Simulation summary

LuRhPtSnSi (space group P4/nmm)
functional: DFT (r2SCAN)
calculated energy gap: 0.0 eV